Si on P's site at the Ga core of the 30° Shockley partial in GaP [F-43m] (Burgers vector 1/6⟨112⟩, line along ⟨110⟩, glide plane (111), core structure: glide set, with its core atoms paired along the line, one defect per 15.4 Å of line) was studied in HSE06 on r2SCAN geometries (remark: the same calculation in r2SCAN missed its lab check in Si; includes the potential of a charged line, which depends on the cell), where its defect–dislocation binding energy for q = -1, positive for attraction equals 0.15 eV.

Within r²SCAN, Na on Cd's site at the Cd core of the Frank partial of interstitial type in CdTe (cadmium telluride) [F$\bar{4}$3m] (Burgers vector 1/3⟨111⟩, line along ⟨110⟩, fault plane (111), lowest core structure found, one defect per 18.5 Å of line) (remark: this method missed its lab check in Si; the core shifts or is rebuilt, so it depends on the defects' spacing; includes the potential of a charged line, which depends on the cell) is found to have a defect–dislocation binding energy at E$_F$ = E$_V$ + 0.67 eV, positive for attraction of 1.37 eV and a defect–dislocation binding energy at E$_F$ = E$_V$ + 1.15 eV, positive for attraction of 0.77 eV.

Interstitial C atom at an edge-type threading dislocation (a-type) in AlN (aluminum nitride) [P6$_3$mc] (Burgers vector 1/3⟨11-20⟩, line along [0001], glide plane (1-100), core structure: 4 ring, one defect per 10.0 Å of line) was studied in dielectric-dependent r2SCAN hybrid on r2SCAN geometries (remark: the same calculation in r2SCAN missed its lab check in Si; the clean core has a lower form, which was corrected for; the core shifts or is rebuilt, so it depends on the defects' spacing), where its defect–dislocation binding energy for q = 0, positive for attraction equals 4.68 eV.

Substitutional B on the Si site at the Si core of a Lomer dislocation in SiC [F$\bar{4}$3m] (Burgers vector 1/2⟨110⟩, line along ⟨110⟩, glide plane (001), core structure: 5/7 ring, one defect per 12.3 Å of line) was studied in r²SCAN (remark: this method missed its lab check in Si; the crystal between the cell's cores is strongly sheared), where its defect–dislocation binding energy at E$_F$ = E$_V$ + 0.34 eV, positive for attraction equals 2.07 eV and its defect–dislocation binding energy at E$_F$ = E$_V$ + 1.66 eV, positive for attraction equals 1.08 eV.

Within PBEsol, Sc on Nb's site at the 1/2⟨111⟩ screw dislocation in Nb [Im-3m] (Burgers vector 1/2⟨111⟩, line along ⟨111⟩, one defect per 8.5 Å of line) (remark: the same calculation in r2SCAN missed its lab check in other metals) is found to have a segregation energy to the dislocation, sign chosen so that positive means attraction of 0.26 eV.

Ti interstitial at the 30° Shockley partial dislocation in Ge [Fd$\bar{3}$m] (Burgers vector 1/6⟨112⟩, line along ⟨110⟩, glide plane (111), core structure: glide set, with its core atoms paired along the line, one defect per 16.1 Å of line) was studied in dielectric-dependent r2SCAN hybrid on r2SCAN geometries (remark: the same calculation in r2SCAN missed its lab check in Si; an electronic state is unsure), where its E$_b$ to the dislocation (E$_b$ > 0 attractive), E$_F$ at midgap, q$_{core}$ = 0, q$_{bulk}$ = +1 equals 0.22 eV.

Al-site Cu at the 30° P-core Shockley partial in AlP (aluminum phosphide) [F$\bar{4}$3m] (Burgers vector 1/6⟨112⟩, line along ⟨110⟩, glide plane (111), core structure: glide set, with its core atoms paired along the line, one defect per 15.5 Å of line) was studied in r²SCAN (remark: this method missed its lab check in Si; includes the potential of a charged line, which depends on the cell), where its defect–dislocation binding energy for q = -2, positive for attraction equals 0.77 eV.

Within r²SCAN, Ru_Si at the 30° Shockley partial in Si [Fd$\bar{3}$m] (Burgers vector 1/6⟨112⟩, line along ⟨110⟩, glide plane (111), core structure: glide set, with its core atoms paired along the line, one defect per 15.4 Å of line) (remark: this method missed its lab check) is found to have a defect–dislocation binding energy at E$_F$ = E$_V$ + 0.14 eV, positive for attraction of 0.08 eV and a defect–dislocation binding energy at E$_F$ = E$_V$ + 0.73 eV, positive for attraction of 0.25 eV.